First-principles data

binary-encounter-Bethe (BEB) theory on G0W0 levels//ωB97X-D3(BJ) gives gaseous Si(NEt2)2 (name: bis(diethylamido)silicon) (remark: not checked against measurements) a total electron-impact ionization cross section at 50 eV of 31.0 Å², a total electron-impact ionization cross section at 70 eV of 32.5 Å², a total electron-impact ionization cross section at 100 eV of 31.3 Å², a total electron-impact ionization cross section at 200 eV of 24.5 Å², a total electron-impact ionization cross section at 500 eV of 14.2 Å² and a total electron-impact ionization cross section at 1000 eV of 8.54 Å².
r2SCAN with semicore states gives an O atom (bonded to 2 In and 1 Ga at 1.79 to 2.14 Å) in non-crystalline In-Ga oxide of metal composition In:Ga = 1:1 (quenched structure 5, no defects) (remark: such values missed their lab check; a learned potential made the glass) a quadrupole coupling C_Q of ¹⁷O of 5.12 MHz.
ωB97M-V/SMD//B3LYP-D4 gives HF2⁻-mediated Si–Ge bond scission in the SiGe model cluster Si(GeH3)(OH)2-GeH3 in water (microsolvated by 4 extra waters, 1 mol/L etchant, associative route) (remark: this method missed its lab check) an electronic energy of the reactant complex relative to the separated reactants of -45.3 kJ/mol, an electronic energy of the first transition state relative to the separated reactants (Si-F forms) of -24.4 kJ/mol, an electronic energy of the first intermediate relative to the separated reactants (adduct) of -39.0 kJ/mol, an electronic energy of the second transition state relative to the separated reactants (Si-Ge breaks) of -26.9 kJ/mol, an electronic energy of the second intermediate relative to the separated reactants (with the bond broken and a new group on the center) of -39.5 kJ/mol and an electronic energy of the third transition state relative to the separated reactants (2 H transfers) of -21.3 kJ/mol.
DFT-LDA predicts that (Al, Li)-codoped rock-salt MgO (2 Al and 2 Li replacing Mg, 16 formula units) (lowest-energy configuration found, zero stress, space group P4/mmm, pseudocubic axes with a ≤ b ≤ c) (remark: not checked against measurements) has a lattice constant a of 4.095 Å, a lattice constant b of 4.135 Å, a lattice constant c of 4.135 Å and a volume per formula unit of 17.51 Å³.
ωB97M-V//ωB97X-D3(BJ) predicts that gaseous In(OH)(Me-amd) (name: (N,N'-dimethylacetamidinato)(hydroxo)indium) (remark: not checked against measurements) has an adiabatic electron affinity of 1.77 eV.
dielectric-dependent range-separated hybrid r2SCAN gives the Ni adatom on free-standing monolayer SnS (puckered) (remark: the same atoms are lower as another defect; an unsure charge correction; a charge is only barely stable; such values missed their lab check) a transition level above valence band (-1/-2) of 2.48 eV, a transition level below conduction band (-1/-2) of 0.60 eV and a transition level relative to the vacuum level (-1/-2) of -3.19 eV.
G0W0 from r2SCAN + r2SCAN+rVV10 relaxation energies gives Cl at the As position in ordered AlSb0.5As0.5 (P-4m2, #115) (alloy with an ordered atomic arrangement) (remark: spin-orbit coupling matters here, and is left out; not converged with the cell's size; not checked against measurements) a transition level above valence band (+2/0) of 0.79 eV.
r2SCAN meta-GGA predicts that Pt on Si's site in 3C-SiC (F-43m) (net spin 1 μB at charge +1 and 2 μB at charge 0) (remark: the spin is unsure) has a mass-weighted displacement ΔQ between the charge states (+1/0) of 0.70 amu^½ Å and a largest displacement of an atom between the charge states (+1/0) of 0.05 Å.
RPBE on rescaled r2SCAN geometries gives a freestanding 0.85 nm thick membrane with (11-20) surface orientation, made of Al3Ir (P6_3/mmc, #194) (4-layer slab) (remark: this method missed its lab check on elements' work functions) a work function of 4.47 eV.
r2SCAN meta-GGA gives a complex of a substitutional As impurity and a substitutional Pt impurity in diamond cubic Si (M_tot = 0 μ_B at q = +1, M_tot = 1 μ_B at q = 0) (remark: such values missed their lab check) an emission width at 0 K (electron capture at charge +1) of 0.06 eV and an emission width at 0 K (hole capture at charge 0) of 0.11 eV.
r2SCAN meta-GGA gives an O atom (bonded to 4 In; 4.00 Å from the defect) at interstitial H (charge +1; as a hydroxyl; nearest metals In at 2.4 Å, In at 2.4 Å, In at 3.0 Å, Ga at 3.1 Å and Ga at 3.1 Å) in non-crystalline In-Ga oxide of metal composition In:Ga = 2:1 (remark: not checked against measurements; a learned potential made the glass; without the cell's charged background, about 0.2 eV higher per unit of positive charge; with the core hole its sign may differ) an initial-state O 1s binding-energy shift (relative to its element's mean in the defect-free film) of 0.31 eV and an initial-state O 1s binding-energy shift (relative to the same atom without the defect) of -0.03 eV.
r2SCAN meta-GGA gives Br trapped at a vacancy in Pt (Fm-3m) (Br next to 12 Pt, including the vacancy's formation, Br taken from Br2 gas) (remark: not checked against measurements; run without spin, though r2SCAN would give the crystal moments) a solution energy (without zero-point energy) of 2.85 eV and a solution energy (with zero-point energy) of 2.87 eV.
PBEsol on r2SCAN geometries gives substitutional beryllium on an titanium site in a-Ti38B25N37 (site-averaged) (remark: not checked against measurements; a learned potential made the glass; some hops don't start from their lowest state; sites were chosen for an easy hop of the host's atom) a barrier to hop into a neighbouring Ti vacancy of 0.27 eV.
r2SCAN with semicore states gives an O atom (bonded to 2 In, 1 Ga and 1 Zn at 1.89 to 2.30 Å) in amorphous In-Ga-Zn-O (In:Ga:Zn = 2:1:3) (quenched structure 6, no defects) (remark: such values missed their lab check; a learned potential made the glass) a quadrupole coupling C_Q of ¹⁷O of -2.00 MHz.
PBEsol on rescaled r2SCAN geometries gives F at a vacancy trap on the W sublattice of WSi2 (I4/mmm, #139) (remark: not checked against measurements) a log10 of the vacancies per host atom needed to trap half of the F (100 °C) of -60.5, a log10 of the vacancies per host atom needed to trap half of the F (400 °C) of -33.5 and a log10 of the vacancies per host atom needed to trap half of the F (800 °C) of -21.0.
HSE06 hybrid DFT predicts that an ordinary Ge-Ge bond with one extra F, near the interface of GeO2 with Ge(001) (1.1 Å deep in Ge, measured from interface 1) (remark: one site in one model; not checked against measurements) has a binding energy (positive if bound) relative to a free F atom (charge 0 before and after) of 2.86 eV, a binding energy (positive if bound) relative to a free F atom (Fermi level at the VBM of Ge) of 3.38 eV, a binding energy (positive if bound) relative to a free F atom (Fermi level at mid-gap of Ge) of 3.11 eV and a binding energy (positive if bound) relative to a free F atom (Fermi level at the CBM of Ge) of 3.45 eV.